r²SCAN+rVV10 gives F adsorbed on clean cubic TaN(100), coverage 5.2 nm⁻² (0.77 nm² cell) (remark: r2SCAN+rVV10's magnetism here may be an artefact; the starting surface has a lower form) a mean Bader charge per added fluorine atom bonded to 1 Ta of -0.68 e and a mean F-Ta bond distance for added F coordinated to 1 Ta of 1.895 Å.

PBEsol predicts that fluorine interstitial impurity at the Σ3 (112)[1-10] symmetric tilt grain boundary of CsCl-type RuAl (one solute atom per 0.87 nm²) (remark: not checked against measurements) has a most negative segregation energy from an interstitial site in bulk RuAl (negative if segregation is favoured) of -1.31 eV.

HSE06 predicts that polar Pca2₁ ZrO2 containing Sc on 18.8% of cation sites together with compensating O-site vacancies on 4.69% of O sites (stress-free, one quasi-random Zr26Sc6O61 cell) (remark: the polar phase is strongly distorted; a more distorted form of the stress-free polar phase is lower) has a mean static relative permittivity at constant strain of 27.7, an ε11^S (static, a = long axis) of 21.6, a static dielectric constant along b at fixed strain of 26.6 and a static relative permittivity εr along the polar c-axis at constant strain of 34.8.

rev-vdW-DF2 predicts that CCCHCHCCC on Ru(0001) has a net charge of the adsorbed species by Bader analysis of -1.54 e, an adsorption-induced work function shift Δφ for a surface area of 1.02 nm² per adsorbate of -0.48 eV and a maximum harmonic vibrational wavenumber of the adsorbate of 3046 cm^-1.

transition-state theory on HSE06-D3(BJ)//r²SCAN+rVV10 with a ωB97M-V cluster correction predicts that the etch step (*Si)SiCl3 + H2O(g) → *SiH + SiCl3(OH)(g) (H2O breaking the last Si-Si back bond) on Si(111) with a monolayer of H (one on each outermost Si atom) (1.15 nm² cell) (remark: r2SCAN+rVV10 missed its lab check on barriers) has a base-10 logarithm of the reaction rate in s⁻¹ per unoccupied site, starting from the gaseous reactant at 1 Torr and 25 °C of -26.4, a base-10 logarithm of the reaction rate in s⁻¹ per unoccupied site, starting from the gaseous reactant at 1 Torr and 250 °C of -14.1, a base-10 logarithm of the reaction rate in s⁻¹ per unoccupied site, starting from the gaseous reactant at 1 Torr and 600 °C of -7.4, a log10 of the forward rate constant (s⁻¹) at 25 °C, starting from the adsorbed reactant of -20.7 and a log10 of the forward rate constant (s⁻¹) at 250 °C, starting from the adsorbed reactant of -7.5.

HSE06 predicts that CsCl-type LiPb (remark: not checked against measurements; the lattice has imaginary phonons at 295 K in one or more functionals) has a product of bulk resistivity and electron mean free path, ρ₀λ, for constant mean free path of 8.40 ×10⁻¹⁶ Ω m².

r²SCAN+rVV10 predicts that the reaction Si-H + HF → Si-F + H2 of one molecule with one Si-H bond in hydrogenated amorphous silicon carbonitride (a-SiCN:H, 21 at.% H, Si46N32C26H28 cell) (at one 1.47 Å bond picked for a low transition state, with the attacked Si bonded to 1 H, 2 N and 1 C, and the leaving H to 1 Si) (remark: the glass is a bond-switching model; this glass's gap and easiest reactions may be those of defects) has a zero-point energy correction to the pre-reaction complex energy (relative to the free gas and the empty glass) of 0.07 eV and a ZPE-corrected minus uncorrected reaction energy (relative to the free gas and the empty glass, by-product released to the gas phase) of -0.15 eV.

r²SCAN-D4//PBE0-D3(BJ) gives the gas-phase reaction ZnCpCl → ZnCp + Cl a ΔH_diss(298 K) of the bond of 421.7 kJ mol⁻¹.

ωB97M-V//ωB97X-D3(BJ) gives gaseous WF2 (name: tungsten difluoride) (remark: a ground state's spin is unsure) an E_elec(S = 2) − E_elec(S = 1) of 0.50 eV.

r²SCAN with a full core hole predicts that an O atom (of a hydroxyl; neighbours In at 2.15 Å (which has 6 O), In at 2.25 Å (6 O), In at 2.51 Å (6 O); H at 0.991 Å; 0.99 Å from the defect) at interstitial H (charge +1; as a hydroxyl; nearest metals In at 2.5 Å, In at 2.7 Å, Ga at 2.7 Å, Ga at 2.9 Å and In at 3.1 Å) in amorphous InGaZnO4 (1 eV broadening, energy scale calibrated to ZnO's measured peak) (remark: not checked against measurements; a learned potential made the glass) has an oxygen K-edge photoabsorption cross section at peak 1 of 2 of 1.07 Mb and a σ_peak (O K-edge, 2nd of 2 peaks) of 1.23 Mb.

scalar-relativistic MP2 gives the isolated neutral Zn–Zr diatomic system (lowest electronic state found, classical scattering by the repulsive part of the potential, by centre-of-mass energy) (remark: not checked against measurements; less sure, as one determinant describes the pair poorly) a cross section for momentum transfer at an energy of 100 eV of 4.07 Å², a cross section for momentum transfer at an energy of 300 eV of 2.50 Å², a cross section for momentum transfer at an energy of 1000 eV of 1.40 Å² and a cross section for momentum transfer at an energy of 3000 eV of 0.747 Å².

ωB97M-V//ωB97X-D3(BJ) gives the gas-phase dissociation BHFCl⁺ → BFCl + H⁺ (remark: not checked against measurements) a dissociation energy (T = 0 K) of 6.11 eV.

PBEsol gives diffusion of the interstitial H in bulk CsCl-type RhAl (remark: not checked against measurements) a migration energy of 0.35 eV.

RPBE//rev-vdW-DF2 gives CH2NH on W(110) (remark: the same calculation in rev-vdW-DF2 missed its lab check on binding energies) an adsorption free energy in the harmonic approximation at 200 °C and 10 Pa of -0.65 eV, an adsorption free energy in the harmonic approximation at 300 °C and 10 Pa of -0.38 eV and an adsorption free energy in the harmonic approximation at 400 °C and 10 Pa of -0.12 eV.

transition-state theory on r²SCAN+rVV10 gives 1,2,4-triazole adsorbed on amorphous SiO2 with 4.1 OH/nm² (1.45 nm² cell) (remark: not checked against measurements; one patch of a glass that a learned potential made; the slab has a lower form) an activation energy for molecular desorption from the Arrhenius equation at 250 °C of 1.16 eV, a log10 of the prefactor of molecular desorption in s⁻¹ at 250 °C of 17.3, a log10 of the rate coefficient for molecular desorption in s⁻¹ at 150 °C of 3.5, a log10 of the rate coefficient for molecular desorption in s⁻¹ at 250 °C of 6.2, a log10 of the rate coefficient for molecular desorption in s⁻¹ at 350 °C of 7.9 and a log10 of the rate coefficient for molecular desorption in s⁻¹ at 450 °C of 9.2.

harmonic transition-state theory on optB88-vdW//rev-vdW-DF2 gives the dissociation of SiH2OCH(CH2N(CH3)2)(CH3)* into SiHOCH(CH2N(CH3)2)(CH3)* and H* on Ni-terminated δ-Ni2Si(100) (cell axes b < a < c) (remark: the same calculation in rev-vdW-DF2 missed its lab check on barriers) a base-10 logarithm of the forward reaction rate constant in s⁻¹ at 200 °C of 9.1, a base-10 logarithm of the forward reaction rate constant in s⁻¹ at 300 °C of 9.8, a base-10 logarithm of the forward reaction rate constant in s⁻¹ at 400 °C of 10.3 and a log10 kb (s⁻¹ per site, unit coverages) at 300 °C of 11.9.

LAK on r²SCAN geometries gives a Ga atom (bonded to 4 O; 3.88 Å from the defect) at an O vacancy (charge +2; the missing O was bonded to 1 In, 1 Ga and 2 Zn; nearest metals Zn at 1.7 Å, In at 2.3 Å, Ga at 2.5 Å, Zn at 3.1 Å and Zn at 3.3 Å) in a-InGaZnO (In:Ga:Zn = 1:1:2) (remark: such values missed their lab check; a learned potential made the glass; includes a lasting rearrangement of the glass) a ⁷¹Ga NMR quadrupolar coupling parameter C_Q of -11.7 MHz.

RPBE//rev-vdW-DF2 gives Zn(C2H5)(acac)* → Zn(C2H5)* + acac* on Ir(111) (acac: acetylacetonate) (remark: this method puts whole depositions too far uphill) a ΔE_rxn (species adsorbed separately) of -0.30 eV.

ωB97X-D3(BJ) predicts that gaseous NbBr4⁻ (triplet, anion of: niobium tetrabromide) has a net atomic charge of niobium in the Hirshfeld scheme of 0.37 e, a Hirshfeld partial charge on each bromine atom of -0.34 e, a Hirshfeld Nα − Nβ for the Nb atom of 1.63 and a Hirshfeld Nα − Nβ for each Br atom of 0.09.

ωB97M-V/C-PCM//B3LYP-D4 with no outer waters and a literature proton hydration energy predicts that the solution-phase equilibrium [Pd(NO3)(H2O)3]⁺ ⇄ [Pd(NO3)(OH)(H2O)2] + H⁺ (solvent: water) (ligand, in any protonation state: nitrate) (remark: the same calculation in ωB97M-V/SMD missed its lab check) has a negative base-10 logarithm of the acid dissociation constant at 25 °C of -3.2.

B2GP-PLYP-D3(BJ)//ωB97X-D3(BJ) gives the gas-phase dissociative electron attachment e⁻ + AlCl2(NEt2) → AlCl(NEt2)⁻ + Cl (remark: not checked against measurements) a 0 K thermochemical limit for the reaction of 3.39 eV.

HSE06 on r²SCAN+rVV10 geometries predicts that a vacancy of O at the 180° domain wall on (010) in polar orthorhombic (Pca21) HfO2 (with the tetragonal pattern kept and the polar layers in register, charge 0, defect at (0.25, 0.75, 0.25) of the non-polar parent's cell, 3-fold O site, one defect per 53 Å² of wall) (remark: not checked against measurements) has a trapping energy of the defect at the domain wall, positive if attractive of 0.074 eV and an energy difference between the two domains (absolute value) of 0.000 eV.

r²SCAN predicts that an O atom (bonded to 1 In and 2 Ga; 3.45 Å from the defect) at an O vacancy (charge 0; the missing O was bonded to 1 In, 1 Ga and 1 Zn; nearest metals Ga at 1.4 Å, Zn at 1.6 Å, In at 2.4 Å, Ga at 3.1 Å and In at 3.4 Å) in a-InGaZnO (In:Ga:Zn = 1:3:2) (remark: such values missed their lab check; a learned potential made the glass) has a NQCC C_Q for ¹⁷O of -5.02 MHz and an electric field gradient asymmetry parameter of 0.89.

PBEsol on r²SCAN geometries gives the (111) CTB in BN [F-43m] (a rotation twin) an electron potential-energy step across the fault, towards the cation face of 0.039 eV.

PBEsol predicts that anti-site disordering in OsAl [Pm-3m] (long-range order parameter 0.00, where 1 is ordered and 0 random) (remark: the lattice partly rebuilt itself on relaxing; a cell changed shape, which a film might not allow) has an RMS atomic displacement from lattice sites of 0.46 Å and a largest principal strain against the perfect crystal at equal volume (in any cell, uncertain by up to 2 points) of 10.5 %.

r²SCAN gives an O atom (bonded to 4 In; 3.05 Å from the defect) at interstitial H (charge -1; as a hydroxyl; nearest metals In at 2.6 Å, In at 2.6 Å, In at 2.8 Å, In at 2.9 Å and In at 3.0 Å) in amorphous In2O3 (remark: such values missed their lab check; a learned potential made the glass; it may ionize in a larger cell; metals trap two of the electrons, and in HSE06 such forms are almost never as stable as charge +1; includes a lasting rearrangement of the glass) a NQCC C_Q for ¹⁷O of -1.02 MHz and an electric field gradient asymmetry parameter of 0.77.

r²SCAN predicts that (Ca, Ge) co-doped layered hexagonal AlN with 8.33% Ca and 8.33% Ge on the cation sites, layers held flat (stress-free, one quasi-random Al40Ca4Ge4N48 cell) (remark: not checked against measurements) has an E − Ewz of 262.2 meV per formula unit.

scalar-relativistic ωB97M-V gives the isolated neutral O–Os diatomic system (lowest electronic state found, relative to the separate atoms) (remark: not checked against measurements) an interatomic potential energy U(r) at r = 0.2 Å of 9487.3 eV, an interatomic potential energy U(r) at r = 0.25 Å of 5830.5 eV, an interatomic potential energy U(r) at r = 0.3 Å of 3779.9 eV, an interatomic potential energy U(r) at r = 0.35 Å of 2518.5 eV, an interatomic potential energy U(r) at r = 0.4 Å of 1735.6 eV and an interatomic potential energy U(r) at r = 0.45 Å of 1234.0 eV.

PBEsol on HSE06 geometries predicts that a vacant O site neighboring C incorporated on the O sublattice (Va_{O}–C_{O}) in ordered Hf0.5Zr0.5O2 [Pc] (polar orthorhombic phase, Hf and Zr in alternate (001) planes, charge +1, spin 1/2, on the O site with 2 Hf and 2 Zr at a mean 2.19 Å and the O site with 2 Hf and 2 Zr at a mean 2.19 Å, about C1 symmetry, nucleus: Zr with 6 O at 2.06 to 2.37 Å and 1 C at 2.45 Å, 2.45 Å from the atom with the most spin) (remark: this charge is never the stable one; the isotropic part lacks core polarization) has a ⁹¹Zr anisotropic hyperfine coupling constant b (A∥ = a + 2b) of -7.35 MHz.

harmonic transition-state theory on RPBE//rev-vdW-DF2 predicts that the reaction Mo(NH2)Cl4* → Mo(NH)Cl4* + H* on Mo/N-terminated β-Mo2N(001) has a base-10 logarithm of the forward reaction rate constant in s⁻¹ at 200 °C of 0.3, a base-10 logarithm of the forward reaction rate constant in s⁻¹ at 300 °C of 2.5, a base-10 logarithm of the forward reaction rate constant in s⁻¹ at 400 °C of 4.1 and a log10 kb (s⁻¹ per site, unit coverages) at 300 °C of 1.8.

PBEsol predicts that perovskite SrTiO3 with 1 Mg and 2 Nb both substituting for Ti per 4 formula units (lowest arrangement found, stress-free, space group P1, pseudocubic axes a ≤ b ≤ c) (remark: the same calculation in PBEsol on the r2SCAN+rVV10 structure missed its lab check) has an optical dielectric constant ε_opt (E ∥ a) of 5.11, a high-frequency relative permittivity ε∞ in the b direction of 5.08 and a high-frequency relative permittivity parallel to the c axis of 5.07.

ωB97M-V/SMD//B3LYP-D4 with no outer waters predicts that the aqueous conversion of [Co(H2O)6]²⁺ (octahedral, quartet) to [Co(H2O)5]²⁺ (trigonal bipyramidal, quartet) (balanced by liquid water) (remark: not checked against measurements) has a ΔG° at 25 °C of 27.5 kJ mol⁻¹.